crystal; space group; case; theory; remark; result
In3Al2P2As3; Imm2; -; MS0; -; harmonic mean of the directional hole effective masses 0.206 m₀
SrYScTe4 (strontium yttrium scandium telluride); P2/m; +0.8% biaxial strain in the (001) plane; DFT-PBEsol; -; calculated energy band gap 0.47 eV
NiRu2 intermetallic; P-3m1; -; SG4; -; θD^el 508.1 K
HfTiAl2 intermetallic; P4/mmm; -; optB88-vdW; -; minimum optical phonon frequency ω_min at the Γ point (imaginary modes negative) 196.4 cm^-1
LiPS; P2_1/m; -; SevenNet-0 (machine-learned potential); doubtful: it relaxed to a cell whose proportions differ from the given one's by over 8%; volume per atom 18.9 Å³ per atom
Cs3TeO4F; P-43m; -; WC; doubtful; harmonic mean of the directional hole effective masses 2.622 m₀
rock-salt indium(III) arsenide; -; on the lattice of InP; HISS; -; "DOS within ~0.2 eV of EF 0.394 states/eV per atom; mean Fermi speed 9.363 10⁵ m/s"
Hf3Ti6CN2; C2/m; -; DFT-r2SCAN; -; "crystallographic density Dx 7.923 g cm⁻³; average nearest-neighbor distance 2.118 angstrom; length of lattice vector a 7.655 angstrom; b-axis lattice constant 8.543 angstrom; c-axis length 5.540 angstrom; conventional-cell β 93.38 deg"